DFT results

Compound; Symmetry; Case; Theory; Remark; top zone-centre optical mode [cm^-1]
L10 MnRh; P4/mmm, No. 123; -; HSE12; without LO-TO splitting; 221
IrSbTe; P213; -; PBEsol; without LO-TO splitting; 205
Ni₂B; I4/mcm, No. 140; under 4.5 GPa pressure; PBEsol; without LO-TO splitting; 515
Hg₂Zn₃SSe₄; R3m, No. 160; +3.6% (112̄0) biaxial strain; PBEsol; without LO-TO splitting; 283
Cd₂Hg₄STe₅; P3m1, No. 156; uniaxial strain ∥ [11̄00]: +1%; r2SCAN; without LO-TO splitting; 262
Al4PBiSb2; P-4m2; -; r2SCAN; without LO-TO splitting; 378
Zn₄S₃Se; I4/mmm, No. 139; -; r2SCAN; without LO-TO splitting; 269
Au₂AgIn₂Sn; P4̄m2, No. 115; -; PET-OMAD-S (machine-learned potential); without LO-TO splitting; 153